Calculated properties

r²SCAN predicts that PdBF7 [No. 4] has a heat of formation of -2.04 eV atom⁻¹.
PBE predicts that SmPtGe [No. 62] has a heat of formation of -1.09 eV atom⁻¹.